Computed values

Crystal, System, Method, Remark, "log10(equilibrium coverage) of the molecularly adsorbed species at 250 °C, as a fraction of sites and with reactions neglected"
bare W(110), "Mo(CO)6 adsorbed on a full inhibitor layer of (dimethylamino)dimethyl(octyl)silane (bound by SiMe2(nOct)(NMe2) → SiC11H26N* + CH3*; 1.3 per nm²), less one molecule per cell,, 1.48 nm² cell, gas at 10 Pa", transition-state theory on rev-vdW-DF2//r2SCAN+rVV10, not checked against measurements; with estimated vibrations, -10.5